Calculated properties

Calculations on thermal ALD of MoSi2 on Si-terminated tetragonal MoSi2(112) from MoH2Cp2, then SiH3N(CH3)2 (doses: 10 Pa for 2 s then 100 Pa for 10 s, with 5 s purges) with a mean-field microkinetic model on rev-vdW-DF2 (worse than guessing on published processes) (remark: this model missed its lab check; growth from the precursor alone may be false; the model has no sink for the precursor's carbon, so any that stays limits growth; saturation is unsure, as dense layers rebuild the surface; no growth of MoSi2; that may be false, as this functional puts deposition too far uphill) yield a net growth per cycle (GPC) of Mo at 100 °C of 0.00 atoms/nm², a net growth per cycle (GPC) of Si at 100 °C of 0.00 atoms/nm², a net growth per cycle (GPC) of Mo at 200 °C of 0.00 atoms/nm² and a net growth per cycle (GPC) of Si at 200 °C of 0.00 atoms/nm². Calculations on Cp2MoH2/SiH₂Cl₂ thermal ALD of Mo₅Si₃ on Si-terminated Mo₅Si₃(110) (doses: 10 Pa for 2 s then 100 Pa for 10 s, with 5 s purges) with a mean-field microkinetic model on rev-vdW-DF2 (worse than guessing on published processes) (remark: this model missed its lab check; the model has no sink for the precursor's carbon, so any that stays limits growth; some by-products' volatility is assumed; no growth of Mo5Si3, with solid SiC favoured; that may be false, as this functional puts deposition too far uphill) yield a net growth per cycle (GPC) of Mo at 200 °C of 0.00 atoms/nm², a net growth per cycle (GPC) of Si at 200 °C of 0.00 atoms/nm², a net growth per cycle (GPC) of Mo at 300 °C of 0.00 atoms/nm², a net growth per cycle (GPC) of Si at 300 °C of 0.00 atoms/nm², a net growth per cycle (GPC) of Mo at 400 °C of 0.00 atoms/nm² and a net growth per cycle (GPC) of Si at 400 °C of 0.00 atoms/nm².